Simulation summary

Ag2CuAl3 (P3m1) was studied in EAM (force field) (remark: doubtful: it relaxed to a cell whose proportions differ from the given one's by over 8%), where its V/N equals 16.1 A^3/atom.
Within PBEsol+DMFT, orthorhombic Pd6CoAl2 (Fmmm) ((001) biaxial strain, ε∥ = +2%, ε⊥ = 0) is found to have a maximum long-time d-shell magnetic moment in the paramagnetic phase of 1.875 μB and a max. d-shell μ_inst of 1.973 μB.
trigonal Ca3OTe2 (P-3m1) was studied in SevenNet-0 (machine-learned potential), where its min. optical phonon freq. at Γ (imag. as negative) equals 65.53 cm⁻¹.
Within PET-OMAD-S (machine-learned potential), Cd2Pb3S3Se2 (Imm2) (remark: without LO-TO splitting) is found to have a highest optical phonon frequency at Γ of 246 cm⁻¹.
Within rev-vdW-DF2, AsN9 (R-3) (on the lattice of SbN9) is found to have a hole effective mass mh* harmonically averaged over directions of 2.301 m_e.
La2PdCdSb2O2 (P-4m2) was studied in DFT-PBEsol, where its electronic density of states near the Fermi level (within about 0.2 eV) equals 0.309 states/eV per atom.
Within hybrid DFT (HSE06), trigonal FeCo2Pd (P3m1) is found to have a calculated band gap Eg of 0.00 eV.
VHg (P21/m) was studied in mBEEF, where its average vF equals 3.375 10⁵ m/s.
Within DFT (r2SCAN), Ti2InN MAX phase (ε_biax = +1.5% in the (0001) plane) is found to have a lattice strain perpendicular to the (0001) planes of -1.317 %.
Ba2IrRhBi2F2 (P-4m2) was studied in DFT (r2SCAN), where its formation enthalpy equals -1.82 eV atom⁻¹.
Within DFT-PBEsol, La6GdSe8 (Fm-3m) (-2.4% biaxial strain in the (001) plane) is found to have a density of 6.536 g cm⁻³, an average distance from each atom to its closest neighbor of 2.917 Å, a minimum first-shell distance around La of 2.924 Å, a maximum first-shell La–neighbour separation r_max of 3.013 Å and a lattice strain perpendicular to the (001) planes of 0.554 %.
Within MACE-MPA-0+D3(BJ) (machine-learned potential), C6H6N2O2S (P-1) is found to have a formation enthalpy of -0.28 eV atom⁻¹.
V11Fe (Immm) was studied in r2SCAN+rVV10, where its electronic density of states near the Fermi level (within about 0.4 eV) equals 1.313 states/eV per atom.
Within PET-OMat-S (machine-learned potential), trigonal Al3B3Sb4As2 (P3m1) is found to have a V/N of 22.2 A^3/atom.
Within RPA@r2SCAN, rhombohedral LiCoSi2O6 (R3) is found to have a formation enthalpy of -2.34 eV atom⁻¹.
Within DFT (r2SCAN), orthorhombic ordered AlSb0.875As0.125 (Fmm2) is found to have a calculated band gap Eg of 1.43 eV.
V4S2Te3Se3 (Pm) was studied in r2SCAN+rVV10, where its magnetization M equals 0.33 μ_B/atom.
Within HSE03, Li5HCl4 (I4/mmm) (+1% uniaxial strain along [110]) is found to have a calculated minimum vertical band gap of 5.599 eV.
Within r2SCAN+D3(BJ), rhombohedral Ag2SnCl6 (R-3) (ε_biax = -3% in the (0001) plane) is found to have a me* of 0.58 m_e.
Within DFT-PBEsol, trigonal Pt2Ni (P-3m1) is found to have a magnetization M of 0.45 μ_B/atom.
Within AM05, Ga2In2As3Sb (P3m1) is found to have an electronic density of states near the Fermi level (within about 0.2 eV) of 0.033 states/eV per atom.
Within DFT-PBEsol, tetragonal AgAlSnO4 (I-4) is found to have a calculated band gap Eg of 0.00 eV.
Within r2SCAN+rVV10, hexagonal Mn3Al (P63/mmc) (remark: not the ground state) is found to have a magnetization M of 2.54 μ_B/atom.
Pd2Sn3 (P63/mmc) (-3% biaxial strain in the (10-10) plane) was studied in r2SCAN+D3(BJ), where its electronic density of states near the Fermi level (within about 0.2 eV) equals 0.289 states/eV per atom, its E(ε) − E(0) equals 15.87 meV/atom and its direction-averaged in-plane stress σip (positive for tension) equals -3.845 GPa.
rhombohedral Cd7S5SeTe (R3m) (at 6 GPa) was studied in MACE-MPA-0 (machine-learned potential), where its V/N equals 20.6 A^3/atom.
trigonal Li2CeN2 (P-3m1) was studied in DFT (r2SCAN), where its formation enthalpy equals -1.18 eV atom⁻¹.
Within DFT (r2SCAN), tetragonal Ta4Os2NiPdSn4 (I-4) (ε_biax = +3% in the (001) plane) is found to have a V/N of 20.1 A^3/atom.
K3Ca2F7 (I4/mmm) was studied in evGW@r2SCAN, where its calculated band gap Eg equals 11.08 eV.
Within SevenNet-0 (machine-learned potential), tetragonal BaCoGa6 (P4/mmm) is found to have a min. optical phonon freq. at Γ (imag. as negative) of 52.80 cm⁻¹.
Within r2SCAN50, monoclinic Na2SnSeTe (P21/m) is found to have a calculated minimum vertical band gap of 3.310 eV and a median optical transition energy of 5.740 eV.
monoclinic C4H9P7 (P21/m) (same cell size and shape as C4H9As7) was studied in r2SCAN+D3(BJ), where its average distance from each atom to its closest neighbor equals 1.391 Å.
Within hybrid DFT (HSE06), rhombohedral SrBiFeSnO6 (R3) (remark: not the ground state) is found to have a Hill-averaged shear modulus GH of 69.52 GPa, an E_VRH of 179.0 GPa, a C11 of 256.0 GPa, a C12 of 125.5 GPa, a C13 of 75.29 GPa and a C33 of 215.9 GPa.